DFT results

Crystal & Symmetry & System & Functional & Remark & Result \\
\hline
Tl7InS4 & P3m1 & - & HSE06 & - & bulk modulus K 11 GPa \\
LiBaZnF$_{6}$ & P312 & - & PET-MAD-S 1.6 (machine-learned potential) & - & lowest zone-center optical phonon frequency (negative if imaginary) 45.58 cm-1 \\
FrRb$_{2}$Ag$_{3}$P$_{2}$ & R-3m & - & HSE06 & without LO-TO splitting & highest Γ-point phonon frequency 301 cm-1 \\
AlBr$_{2}$ & C2/m & on the lattice of GaBr2 & r2SCAN+D3(BJ) & - & lowest zone-center optical phonon frequency (negative if imaginary) 30.62 cm-1 \\
SrAg$_{2}$Se$_{2}$ & P-3m1 & - & LDA & without LO-TO splitting & highest Γ-point phonon frequency 178 cm-1 \\
3R-molybdenum disulfide & - & at 1 GPa & PET-MAD-S 1.6+D3(BJ) (machine-learned potential) & - & lowest zone-center optical phonon frequency (negative if imaginary) 263.5 cm-1 \\
CrAu$_{2}$ & P6$_{3}$/mmc & - & PBEsol+SOC & not the ground state & electronic density of states near the Fermi level (within about 0.2 eV) 0.935 states/eV per atom; maximum local spin moment 3.283 Bohr magnetons; maximum on-site orbital magnetic moment (absolute value) 0.029 Bohr magnetons \\
Ca$_{2}$PtB & R3m & - & HISS+SOC & - & calculated E$_{g}$ 0.00 eV \\